{"compound": "pristine p(2×2)-reconstructed Ge(100) with buckled dimers", "system": "surface Ge atom (bonded to 3 Ge, and to Al of the adsorbate; 0.2 Å below the adsorbate-free surface's top heavy atom; one of 2 alike) beside reacted AlMe2Cl (split into CH3AlCl (on Ge) and CH3 (on Ge)), 0.78 nm⁻² coverage", "method": "r²SCAN on r²SCAN+rVV10 geometries", "remark": "other products may be lower", "net Bader charge of the germanium atom in the ground state [e]": -0.42, "atoms-in-molecules (AIM) charge on Ge with the core vacancy present and its charge counted [e]": -0.65, "range of initial-state Ge 3d5/2 core-level shifts among like atoms (max − min) [eV]": 0.19}